Simulation summary

heavily beryllium-doped 3C-SiC (F-43m, doping concentration 1.5×10²¹ cm⁻³, 3.12% C-site substitution), periodically repeated neutral impurity with -42m point symmetry, at the pure host's r2SCAN lattice constants, SOC not included
functional: HSE06 on r2SCAN geometries
remark: not checked against measurements; another form is close in energy, and other methods may prefer it; the valence band edge is ill-defined
theoretical first moment of the lowest majority-spin in-gap impurity band above the VBM: 0.17 eV
theoretical lower edge of the lowest majority-spin in-gap impurity band relative to the VBM: 0.10 eV
theoretical E_top − E_VBM of the lowest majority-spin in-gap impurity band: 0.75 eV
occupation of the lowest majority-spin impurity-derived band between the VBM and CBM: 100 %
PDOS weight on Be of the lowest majority-spin in-gap impurity state: 27 %
fraction on the neighbours of Be of the lowest majority-spin impurity band in the gap: 29 %

cubic SrTiO3 (Pm-3m) with a 12.5% Mo fraction on the Ti sublattice (2.1×10²¹ cm⁻³), neutral dopants in a periodic supercell, undoped r2SCAN lattice parameters, without SOC
functional: HSE06 on r2SCAN geometries
remark: not checked against measurements; its carriers are neither clearly free nor bound
theoretical first moment of the lowest majority-spin in-gap impurity band above the VBM: 2.35 eV
theoretical lower edge of the lowest majority-spin in-gap impurity band relative to the VBM: 1.87 eV
theoretical E_top − E_VBM of the lowest majority-spin in-gap impurity band: 2.51 eV
occupation of the lowest majority-spin impurity-derived band between the VBM and CBM: 100 %
PDOS weight on Mo of the lowest majority-spin in-gap impurity state: 63 %
fraction on the neighbours of Mo of the lowest majority-spin impurity band in the gap: 17 %